Computed values

At the RPBE level, a complex of a P atom occupying a S lattice site and the Mo vacancy in 2H-moly disulfide (2H polytype, at the measured lattice, charge -3, C1 but nearly Cs symmetry) (remark: the structure may be metastable in r2SCAN) shows a bond length P-S (at the defect) of 2.099 Å.